## delta2-molybdenum mononitride, +2% biaxial strain in the (0001) plane, other dimensions held
PET-OMAD-S (machine-learned potential) results
energy relative to the unstrained cell: 17.37 meV/atom
mean in-plane stress, positive in tension: 13.70 GPa

## ZnFeNiO4 (space group Imma), -1% biaxial strain in the (100) plane
CHGNet 0.3.0 (machine-learned potential) results
energy relative to the unstrained cell: 1.058 meV/atom
mean in-plane stress, positive in tension: -1.620 GPa

## rutile zinc(II) fluoride (space group P42/mnm), +1.5% uniaxial strain along [001]
PET-OMat-S (machine-learned potential) results
energy relative to the unstrained cell: 1.008 meV/atom
uniaxial stress, positive in tension: 1.713 GPa

## Co4GeSi3 (space group R3), +1.5% shear strain between [0001] and [11-20]
GFN1-xTB (tight binding) results
energy relative to the unstrained cell: 0.682 meV/atom
shear stress: 1.250 GPa

## In6AlP7 (space group I-4m2), +4.5% biaxial strain in the (001) plane
GFN1-xTB (tight binding) results
energy relative to the unstrained cell: 23.12 meV/atom
mean in-plane stress, positive in tension: 3.179 GPa

## Ta3NbAs3P (space group C2), +2.4% biaxial strain in the (001) plane
PBE results
energy relative to the unstrained cell: 23.21 meV/atom
mean in-plane stress, positive in tension: 8.642 GPa

## tetragonal barium titanium oxide (space group P4mm), +0.5% biaxial strain in the (001) plane
PET-OMAD-S (machine-learned potential) results
energy relative to the unstrained cell: 0.546 meV/atom
mean in-plane stress, positive in tension: 1.368 GPa

## phenacite-type trigermanium tetranitride, +2% biaxial strain in the (0001) plane
PET-OMAD-S (machine-learned potential) results
energy relative to the unstrained cell: 12.07 meV/atom
mean in-plane stress, positive in tension: 7.598 GPa

## A15 Mo3Al (space group Pm-3n), -1.2% biaxial strain in the (001) plane
PET-OMAD-S (machine-learned potential) results
energy relative to the unstrained cell: 7.067 meV/atom
mean in-plane stress, positive in tension: -6.496 GPa

## KLaNbRuO6 (space group F-43m), +3% uniaxial strain along [111], other dimensions held
PBEsol results
energy relative to the unstrained cell: 4.706 meV/atom
uniaxial stress, positive in tension: 5.025 GPa

## Ba2RuNbO6 (space group P4/mmm), +3% uniaxial strain along [110]
CHGNet 0.3.0 (machine-learned potential) results
energy relative to the unstrained cell: 4.681 meV/atom
uniaxial stress, positive in tension: 3.510 GPa

## TiSiO4 (titanium orthosilicate) (space group Cmmm), +1.6% biaxial strain in the (010) plane, other dimensions held
PET-OMat-S (machine-learned potential) results
energy relative to the unstrained cell: 10.60 meV/atom
mean in-plane stress, positive in tension: 10.88 GPa

## HfSSe (space group P3m1), +4.5% uniaxial strain along [0001], other dimensions held
optB88-vdW results
energy relative to the unstrained cell: 4.749 meV/atom
uniaxial stress, positive in tension: 1.206 GPa

## scheelite strontium tungsten oxide, +3.6% uniaxial strain along [001]
PET-MAD-S 1.6 (machine-learned potential) results
energy relative to the unstrained cell: 4.550 meV/atom
uniaxial stress, positive in tension: 2.765 GPa

## YAgSTe (space group Pmm2), -1% biaxial strain in the (001) plane
LDA results
energy relative to the unstrained cell: 1.578 meV/atom
mean in-plane stress, positive in tension: -1.061 GPa

## olivine-type Mg2SnS4, +1.2% uniaxial strain along [010]
MACE-MPA-0 (machine-learned potential) results
energy relative to the unstrained cell: 0.638 meV/atom
uniaxial stress, positive in tension: 0.764 GPa

## Ba2TiPbO6 (space group Amm2), -1.5% biaxial strain in the (001) plane
r2SCAN results
energy relative to the unstrained cell: 5.651 meV/atom
mean in-plane stress, positive in tension: -4.238 GPa

## hessite (disilver telluride), -1.5% biaxial strain in the (010) plane
r2SCAN results
energy relative to the unstrained cell: 3.330 meV/atom
mean in-plane stress, positive in tension: -1.564 GPa

## NaBiCl4 (sodium tetrachlorobismuthate), 2D sheet, +2% biaxial strain in its plane
PBEsol+D3 results
energy relative to the unstrained cell: 1.224 meV/atom
mean in-plane stress, positive in tension: 0.351 N/m

## Ni2Cu3 (space group C2/m), -2.4% biaxial strain in the (001) plane
EAM (force field) results
energy relative to the unstrained cell: 10.02 meV/atom
mean in-plane stress, positive in tension: -6.010 GPa

## Sc2InGaO6 (space group R3), +1.5% biaxial strain in the (0001) plane, other dimensions held
PBEsol results
energy relative to the unstrained cell: 6.789 meV/atom
mean in-plane stress, positive in tension: 6.600 GPa

## ZrMoN2 (space group P-3m1), +1% biaxial strain in the (11-20) plane
PET-MAD-S 1.6 (machine-learned potential) results
energy relative to the unstrained cell: 3.371 meV/atom
mean in-plane stress, positive in tension: 4.907 GPa

## WZ indium monophosphide, -2% biaxial strain in the (11-20) plane
GFN1-xTB (tight binding) results
energy relative to the unstrained cell: 7.646 meV/atom
mean in-plane stress, positive in tension: -2.293 GPa

## InGa3TeSe3 (space group P3m1), +2% uniaxial strain along [11-20]
PET-OMat-S+D3(BJ) (machine-learned potential) results
energy relative to the unstrained cell: 1.900 meV/atom
uniaxial stress, positive in tension: 1.156 GPa

## Na6S5O (space group P31m), +3.6% biaxial strain in the (0001) plane, other dimensions held
PET-OMAD-S (machine-learned potential) results
energy relative to the unstrained cell: 10.54 meV/atom
mean in-plane stress, positive in tension: 2.038 GPa

## MnFeCo6 (space group P4/mmm), +0.8% biaxial strain in the (110) plane
SevenNet-0 (machine-learned potential) results
energy relative to the unstrained cell: 1.189 meV/atom
mean in-plane stress, positive in tension: 2.180 GPa

## W4GeSi7 (space group Pm), -0.8% biaxial strain in the (001) plane
MACE-MPA-0 (machine-learned potential) results
energy relative to the unstrained cell: 3.534 meV/atom
mean in-plane stress, positive in tension: -5.235 GPa

## K3BiO3 (space group P213), -1.5% biaxial strain in the (111) plane
PBEsol results
energy relative to the unstrained cell: 1.226 meV/atom
mean in-plane stress, positive in tension: -0.557 GPa

## TiGeO4 (space group Cmmm), +1% biaxial strain in the (010) plane
PBEsol results
energy relative to the unstrained cell: 3.655 meV/atom
mean in-plane stress, positive in tension: 6.240 GPa

## Ba2SrTi3O9 (space group Amm2), -0.8% biaxial strain in the (001) plane
PET-OMAD-S (machine-learned potential) results
energy relative to the unstrained cell: 1.724 meV/atom
mean in-plane stress, positive in tension: -2.837 GPa

## L10 NiFe (space group P4/mmm), -1% biaxial strain in the (001) plane
CHGNet 0.3.0 (machine-learned potential) results
energy relative to the unstrained cell: 0.540 meV/atom
mean in-plane stress, positive in tension: -0.809 GPa

## MgCaO2 (space group R-3m), +2% biaxial strain in the (11-20) plane
CHGNet 0.3.0 (machine-learned potential) results
energy relative to the unstrained cell: 5.457 meV/atom
mean in-plane stress, positive in tension: 3.655 GPa